| crystal | space group | method | remark | result | observed |
|---|---|---|---|---|---|
| NaBa2NbO4(O2) | Imm2 | HSE | - | calculated least direct gap 4.82 eV | - |
| Li2BaTe2 | I4/mmm | r2SCAN+rVV10 | - | density 4.79 g/cm³; energy above competing phases 28 meV/atom; cohesive energy 3.62 eV/atom | - |
| LiAlB14 | Imma | r²SCAN | - | formation energy -0.19 eV/atom | - |
| Sc3Be3Al2B | P-62m | GGA-PBE | - | net magnetic moment 0.00 μB/atom | - |
| NiF3 | P321 | r2SCAN+U | - | volume 11.4 Å³/atom | - |
| NaPt2AlO6 | Cmcm | r2SCAN+rVV10 | - | net magnetic moment 0.00 μB/atom | - |
| low-barium disilicate | - | r²SCAN | - | electronic permittivity by r2SCAN 2.61 | - |
| monoclinic silver antimony sulfide | C2/c | r2SCAN+rVV10 | - | density 5.25 g/cm³; energy above competing phases -4 meV/atom; cohesive energy 3.29 eV/atom | density = 5.36 g/cm³ (miargyrite) |
| NaMn3O6 | P1 | GGA-PBE | - | net magnetic moment 0.20 μB/atom | - |
| TaNb2WS8 | Cm | r2SCAN+rVV10 | - | volume 19.2 Å³/atom | - |
| CsTlO2 | R-3m | r²SCAN | - | density 8.37 g/cm³; energy above competing phases 26 meV/atom; cohesive energy 3.16 eV/atom | - |
| LaCrAs2 | P4/nmm | GGA-PBE | - | formation energy -0.80 eV/atom | - |
| Ba3Er2O6 | C2/m | HSE | 4f moments left out | net magnetic moment 0.00 μB/atom | - |
| Ag6Mo2O7ClF3 | P3m1 | r²SCAN | - | formation energy -1.40 eV/atom | - |
| VGa | Pmma | r²SCAN | - | volume 14.4 Å³/atom | - |
| Mn5Ge3N8 | P1 | r²SCAN | - | net magnetic moment 0.00 μB/atom | - |
| NiMnTeO6 | P312 | GGA-PBE | - | largest atomic moment 2.31 μB; magnetisation 0.00 T; lead of parallel spins over the best other order -29 meV per magnetic atom | - |
| HfSeS | R-3m | r²SCAN | - | static dielectric constant 26.6 | HfSeS (CdI2 type, P-3m1): static permittivity = 37 (in the basal plane, 298 K, from oscillator fit to reflectance, infrared reflectance) |
| YMg3Pt3Sn2 | Amm2 | GGA-PBE | - | net magnetic moment 0.00 μB/atom | - |
| NaEuAlNbO6 | Cm | r²SCAN | - | largest atomic moment 6.01 μB; size of the spin polarisation at Fermi level 99 % | - |
| CsGa(CN2)2 | I4/mcm | r2SCAN+rVV10 | - | formation energy -0.33 eV/atom | - |
| FeNbTe2 | P21/c | r2SCAN+rVV10 | - | formation energy -0.36 eV/atom | - |
| BaSiN2 | Cmce | r²SCAN | - | formation energy -1.37 eV/atom | - |
| Na4CrSe2Br3 | R-3m | r2SCAN+rVV10 | - | density 3.92 g/cm³; energy above competing phases 31 meV/atom; cohesive energy 3.30 eV/atom | - |